DFT results

Crystal & Symmetry & Theory & Result \\
\hline
Sc3Mo3Ru10B4 & Amm2 & r²SCAN & electron occupation of the 2p subshell per boron atom 2.4; band center ε_2p − E$_{F}$ of occupied B states -4.17 eV \\
monoclinic MnSO$_{3}$·3H$_{2}$O & - & r2SCAN+U+rVV10 & electron occupation of the 3d subshell per manganese atom 5.2; centroid of the occupied Mn 3d PDOS (E$_{VBM}$ = 0) -1.91 eV; electron occupation of the 1s subshell per hydrogen atom 0.4; centroid of the occupied H 1s PDOS (E$_{VBM}$ = 0) -8.09 eV; electron occupation of the 3p subshell per sulfur atom 2.1; centroid of the occupied S 3p PDOS (E$_{VBM}$ = 0) -5.50 eV \\
tetragonal Ba$_{2}$NRh & I$\bar{4}$2d & r2SCAN+rVV10 & electron occupation of the 5p subshell per barium atom 6.0; band center ε_5p − E$_{F}$ of occupied Ba states -13.93 eV; electron occupation of the 4d subshell per rhodium atom 8.1; band center ε_4d − E$_{F}$ of occupied Rh states -2.73 eV; electron occupation of the 2p subshell per nitrogen atom 4.3; band center ε_2p − E$_{F}$ of occupied N states -3.98 eV \\
monoclinic Cr$_{2}$O$_{7}$Sr$_{2}$ & C2/m & r2SCAN+U & electron occupation of the 3d subshell per chromium atom 3.9; centroid of the occupied Cr 3d PDOS (E$_{VBM}$ = 0) -4.83 eV; electron occupation of the 2p subshell per oxygen atom 4.9; centroid of the occupied O 2p PDOS (E$_{VBM}$ = 0) -3.86 eV \\
monoclinic HgKSbSe$_{3}$ & P2$_{1}$/m & r2SCAN+rVV10 & electron occupation of the 3p subshell per potassium atom 6.0; centroid of the occupied K 3p PDOS (E$_{VBM}$ = 0) -13.53 eV; electron occupation of the 5d subshell per mercury atom 10; centroid of the occupied Hg 5d PDOS (E$_{VBM}$ = 0) -6.42 eV; electron occupation of the 5s subshell per antimony atom 1.9; centroid of the occupied Sb 5s PDOS (E$_{VBM}$ = 0) -7.94 eV \\
monoclinic GeO$_{3}$Sr & C2/c & r²SCAN & electron occupation of the 4s subshell per germanium atom 0.5; centroid of the occupied Ge 4s PDOS (E$_{VBM}$ = 0) -6.83 eV; electron occupation of the 4p subshell per germanium atom 1.0; centroid of the occupied Ge 4p PDOS (E$_{VBM}$ = 0) -3.63 eV; electron occupation of the 2p subshell per oxygen atom 5.1; centroid of the occupied O 2p PDOS (E$_{VBM}$ = 0) -1.95 eV \\
trigonal KCdZnF$_{6}$ (potassium cadmium zinc fluoride) & P312 & r²SCAN & electron occupation of the 2p subshell per fluorine atom 5.7; band center ε_2p − E$_{F}$ of occupied F states -1.96 eV \\
orthorhombic AlAuCe & Pnma & r²SCAN & electron occupation of the 3p subshell per aluminum atom 2.3; band center ε_3p − E$_{F}$ of occupied Al states -2.33 eV \\